Simulation summary

At the r²SCAN level, GaN (space group No. 186) (hexagonal wurtzite, compressive loading parallel to [2-1-10], cell otherwise free to deform) shows a length of the most stretched Ga–N bond at 10% compressive strain of 1.930 Å, a length of the most stretched Ga–N bond at 12% compressive strain of 1.926 Å and a length of the most stretched Ga–N bond at 14% compressive strain of 1.921 Å.